Simulation summary

rev-vdW-DF2 predicts that H atom adsorbed on Ru(0001) at an O precoverage of 12.6 nm⁻² (A = 1.59 nm²) has a d(H_ads–Ru_surf), shortest of 1.85 Å.